Ta₂NbPt₃ in Pmma, No. 51, (101) surface
functional: r2SCAN meta-GGA
work function: 4.63 eV

TaRuPd₂ in I4/mmm, No. 139, (112) surface
functional: r2SCAN meta-GGA
work function: 4.86 eV

TmNiSi₂ in Cmcm, No. 63, (110) surface, non-spin-polarized
functional: r2SCAN meta-GGA
work function: 3.44 eV

CoNi in R-3m, No. 166, (02-21) surface
functional: r2SCAN meta-GGA
work function: 4.70 eV

HfTaSe₄ in C2/m, No. 12, (100) surface
functional: r2SCAN meta-GGA
work function: 4.95 eV

TaMoB in Cmcm, No. 63, (111) surface
functional: r2SCAN meta-GGA
work function: 4.60 eV

Ti₂InC in P6₃/mmc, No. 194, (10-10) surface
functional: r2SCAN meta-GGA
work function: 4.06 eV

Ta₅NbC₆ in C2/m, No. 12, (10-1) surface
functional: r2SCAN meta-GGA
work function: 3.57 eV

NdFeRu in Imma, No. 74, (101) surface
functional: r²SCAN+rVV10
work function: 2.80 eV

Zr3Ti2Ge3 in P63/mcm, (11-22) surface
functional: r2SCAN meta-GGA
work function: 3.76 eV

Zr₂TiN in P6₃/mmc, No. 194, (10-10) surface
functional: r2SCAN meta-GGA
work function: 3.86 eV

MnFe₂Ga₃ in P4/mmm, No. 123, (110) surface
functional: r2SCAN meta-GGA
work function: 4.49 eV

YPd2Si in Pnma, (201) surface
functional: r2SCAN meta-GGA
work function: 3.88 eV

Zr₆ZnIn₅ in Cmmm, No. 65, (010) surface
functional: r2SCAN meta-GGA
work function: 4.00 eV

La5IrSe4 in I4/m, (130) surface
functional: r2SCAN meta-GGA
work function: 2.63 eV

Sc₄SbTe₄ in C2/m, No. 12, (31-2) surface
functional: r²SCAN+rVV10
work function: 4.01 eV